- LiMg2CoO4 (space group R-3m): r²SCAN+U calculated band gap 1.26 eV
- LiHf2Mn3P3 (space group Amm2): DFT (PBEsol) calculated band gap 0.00 eV